With DFT (PBEsol), we obtain for tetragonal (P42/nmc) ZrO2 with Pr on 18.8% of the cation sites and compensating vacancies on 4.69% of the O sites (stress-free, one quasi-random Zr26Pr6O61 cell) (remark: not checked against measurements; the tetragonal cell is distorted, and is tetragonal only on average; nearer to cubic than to tetragonal; 4f levels left out) a calculated bandgap (counting any defect levels) of 3.60 eV.